Simulation summary

According to vdW-DF3-opt2, AlMo$_4$GeC$_2$ in P-6m2 has a DOS within ~0.2 eV of E$_F$ of 0.565 states/eV per atom.
At the r²SCAN+D3(BJ) level, POCl3 in Pmn21 (at 1.5 GPa) shows an atomic volume of 24.0 Å3/atom.